At the r2SCAN+rVV10 with the gap of HSE06, with independent particles level, Sc2SnTe4 (Pnma) shows a largest principal refractive index in the long-wavelength limit of 3.56 and an E_0 (Wemple-DiDomenico model) of 3.2 eV.

According to r2SCAN+rVV10, with independent particles, Sr2ZnS3 (Pnma) (gap: own) has a largest principal refractive index in the long-wavelength limit of 2.31 and an E_0 (Wemple-DiDomenico model) of 6.3 eV.